{"formula": "first transition state in the aqueous cleavage of the Si-Si bond of Si(OH)-Si across the dimer of a nine-atom cage cut from Si(100) and capped with H (a cluster model of silicon) by F⁻", "case": "3 further explicit waters, etchant at 1 mol/L, associative path; at this point: Si-F forms", "xc": "B3LYP-D4/C-PCM", "modulus of the imaginary frequency ωi [cm-1]": 80, "silicon–fluorine separation along the forming bond [Å]": 2.126, "angle of the bond being formed to the leaving-group bond [deg]": 79}
{"formula": "first-order saddle point in the aqueous H₃O⁺ acid hydrolysis of the Nb-O bond of the NbO(OH)₂-ONbO(OH)₂ cluster modelling Nb₂O₅", "case": "3 further explicit waters, etchant at 1 mol/L, hydrolysis; at this point: Nb-O breaks", "xc": "B3LYP-D4/C-PCM", "modulus of the imaginary frequency ωi [cm-1]": 49}